Compound & System & Method & Remark & Result \\
\hline
bare Ru(0001) & band of the C-H stretch of CH3 bonded to N (the higher in wavenumber of 2 such; 2 modes per cell) at the reacting site before the step NMe2* + H* → HNMe2 (earlier: HNMe2 dissociates at a bond to H), 1.0 nm² cell & r2SCAN+rVV10 & such values missed their lab check in r2SCAN+rVV10 & intensity-weighted band centre (harmonic) 2981 cm^-1; ν$_{anh}$ (Morse estimate) 2836 cm^-1; vibrational wavenumber in the harmonic approximation with hydrogen exchanged for deuterium 2178 cm^-1 \\
a single Pt adatom on monolayer WS2 & unreacted with the surface & PBEsol & the same calculation in r2SCAN+rVV10 missed its lab check; the program warned about an electronic state & E$_b$ = E$_{slab}$ + E$_{atom}$ − E$_{slab}$+atom 3.33 eV \\